(12-31)-oriented Zr2Co12P7 surface [P-6, No. 174], outermost layer P, subsurface CoP by r2SCAN -> work function 4.46 eV
(100)-oriented ordered NbW0.25Mo0.75 surface [P4/mmm, No. 123], outermost layer half a layer of Nb, subsurface WMo3 by r2SCAN -> work function 3.51 eV
TbAl2 (terbium dialuminide) [Fd-3m, No. 227], (100) facet, outermost layer half a layer of Tb, subsurface 2 Al by r2SCAN -> work function 3.26 eV
(10-11)-oriented Zr5AgSb3 surface [P63/mcm, No. 193], outermost layer half a layer of Ag, subsurface Zr by r2SCAN -> work function 3.65 eV